Computed values

At the MACE-MPA-0+D3(BJ) (machine-learned potential) level, MgLa₂TiO₆ in C2/m shows a formation energy of -3.52 eV per atom.